borophosphosilicate glass with three B and two P to 14 Si (modelled as Si28B6P4O75), reaction P-O + CH3OH → P-OCH3 + H-O of one molecule with one P-O bond, at one 1.58 Å bond picked for a low transition state, with the attacked P bonded to 4 O, and the leaving O to 1 P and 1 Si at an angle of 137° to the bond by PBE0-D3(BJ) on r2SCAN+rVV10 geometries (remark: not checked against measurements; the glass is a bond-switching model) => E(pre-reaction complex) − E(empty glass) − E(free molecule) -0.57 eV
HfSiO4 (amorphous), reaction Si-O + HBr → Si-Br + H-O of one molecule with one Si-O bond, one representative site, d(Si–O) = 1.62 Å, ∠Si–O–Si = 138°, attacked Si bound to 4 O, leaving O to 2 Si by r2SCAN+rVV10 (remark: not checked against measurements; a learned potential made the glass; the search is unsure in glasses with a metal) => E(pre-reaction complex) − E(empty glass) − E(free molecule) 0.18 eV
amorphous SiC:H with a hydrogen content of 42 at.% (simulation cell Si40C44H60), reaction Si-C + H2S → Si-SH + H-C of one molecule with one Si-C bond, for one 1.9 Å bond chosen for a low-energy transition state, attacked Si bonded to 4 C, leaving C bonded to 4 Si at 86°, 121° and 122° to that bond by r2SCAN on r2SCAN+rVV10 geometries (remark: not checked against measurements; the glass is a bond-switching model) => E(pre-reaction complex) − E(empty glass) − E(free molecule) 0.66 eV
Hf2Si2O5N2 (amorphous), reaction Hf-N + HCl → Hf-Cl + H-N of one molecule with one Hf-N bond, one site chosen for a low TS energy: bond length 2.12 Å, Hf under attack bound to 3 O and 2 N, departing N bound to 1 Si and 2 Hf at 99° and 135° from the bond by PBE0-D3(BJ) on r2SCAN+rVV10 geometries (remark: not checked against measurements; a learned potential made the glass; the search is unsure in glasses with a metal) => E(pre-reaction complex) − E(empty glass) − E(free molecule) 0.27 eV